Simulation summary

[ωB97M-V//r2SCAN+rVV10] amorphous HfO2 with no terminating surface groups, tetrakis(tert-butoxo)hafnium adsorbed, lateral cell area: 1.19 nm² (remark: not checked against measurements; crowded by its periodic images; one patch of a glass that a learned potential made): adsorption energy of the intact molecule, negative when bound = -4.06 eV